Calculated properties

PBEsol ΔSCF on r2SCAN+rVV10 geometries gives a C atom (bonded to 3 H and Si) of intact adsorbed SiMeCl3 on bare Ru(0001) slab (adsorbed at an areal density of 0.99/nm²) (remark: not checked against measurements; at best metastable, as a reacted form is lower) a core-level C 1s binding-energy shift (relative to C bonded to 3 H and Si in gaseous SiMeCl3, after adding the adsorbate-free surface's work function) of -1.11 eV.
HSE06 ΔSCF gives a Si atom (bonded to 4 O at 1.62 to 1.63 Å; 1.8 Å from the defect's centre; 4.2 Å into the amorphous Si4O5N2 from the interface) at an N vacancy (charge 0; spin moment 1 μB; 3.0 Å into the amorphous Si4O5N2 from the interface) in a stack of Si4O5N2 on Si(001) (remark: atoms' shifts narrowly missed their lab check; one small model of the interface; the mean of any spin-split line; atoms move off their sites; the frozen core made Si's shifts 12% too large in test molecules; includes this model's interface dipole) a core-level Si 2p binding-energy shift (relative to the mean line inside the Si without the defect) of 3.55 eV.
r2SCAN with semicore states predicts that an In atom (bonded to 6 O at 2.18 to 2.39 Å) in amorphous In-Ga-Zn-O (In:Ga:Zn = 1:2:1) (no defects, quench #8) (remark: such values missed their lab check, which had only other elements; a learned potential made the glass; the sign means little, as η is near 1) has a quadrupole coupling C_Q of ¹¹⁵In of 158 MHz.
r²SCAN gives a fluorine atom occupying an oxygen lattice site (F_O) in wurtzite beryllium monoxide (spin-polarized, total moment 0 μB at charge state -1 and 1 μB at charge state -2) (remark: one charge is never the lowest (negative U); one charge would lose its carrier to a band; such values missed their lab check) a relaxation energy (charge -1, from the geometry of charge -2) of 1.89 eV, a Huang Rhys factor (charge -1, from the geometry of charge -2) of 25, an effective phonon energy (charge -1, along the -1/-2 configuration coordinate) of 68 meV, an effective phonon energy (charge -2, along the -1/-2 configuration coordinate) of 63 meV and an emission width at 0 K (hole capture at charge -2) of 0.85 eV.
BEEF-vdW on rev-vdW-DF2 geometries gives an ordered monolayer of the alcohol C10H5F17O (R-OH → RO* + ½ H2, R = 1H,1H,2H,2H-perfluorodecyl) on adsorbate-free W(110) surface (3.54 × 10¹⁴ molecules/cm², 1 per cell) (remark: this kind of calculation missed its lab check; such changes were mostly too negative) a change in work function on coating of 0.04 eV.
r2SCAN on HSE06 geometries predicts that an iridium atom occupying a titanium lattice site (Ir_Ti) in rutile titanium(IV) oxide (P42/mnm, #136) (charge +2, spin 3/2, about D2h symmetry, nucleus: Ir with 6 O at 1.89 to 1.94 Å, part of the defect and with the most spin) has a net spin on the atom (in its Voronoi cell) of 1.470 electrons.
r2SCAN+rVV10 predicts that the reaction Si-N + H2 → Si-H + H-N of one molecule with one Si-N bond in Si4O5N2 (amorphous) (at one 1.84 Å bond picked for a low transition state and for a low product, with the attacked Si bonded to 3 O and 1 N, and the leaving N to 3 Si at angles of 110° and 142° to the bond, at the transition state) (remark: a learned potential made the glass) has a Bader charge of the attacked Si of 3.14 e, a Bader charge of the leaving N of -2.14 e, a Bader charge of the molecule's attacking H of -0.17 e and a Bader charge of the transferred H of 0.10 e.
r2SCAN+rVV10 gives the reaction Ge-H* + MgCp2 → Ge-Mg(C5H5)* + CpH (ligand exchange on a hydrogen-ended surface) on 2×1-reconstructed Ge(100) with each dimer atom terminated by one H (1.28 nm² slab cell) a length of the new Mg-Ge bond in the product of 2.56 Å.